Computed values

Q: What does PBEsol give for ordered BaMg0.5Cd0.5ZnSe3 in C2/m ((010) in-plane biaxial strain of -1.6%)?
A: The strain energy is 2.674 meV per atom and the mean in-plane stress σ_∥ (positive = tensile) is -1.102 GPa.

Task: estimate the r2SCAN result for Rb2HfBr4I2 in C2/m (ε_[010] = +1.2%, uniaxial).
Answer: strain energy 0.263 meV per atom and tension-positive uniaxial stress 0.179 GPa

Task: estimate the PBEsol result for ordered In0.2Al0.8As0.2Sb0.8 in R3m (ε_[11-20] = +1.5%, uniaxial).
Answer: strain energy 1.329 meV per atom and tension-positive uniaxial stress 1.005 GPa

Q: What does PET-MAD-S 1.6 (machine-learned potential) give for Ca3SiO in Imma ((001) in-plane biaxial strain of +1%)?
A: The strain energy is 1.906 meV per atom and the mean in-plane stress σ_∥ (positive = tensile) is 1.427 GPa.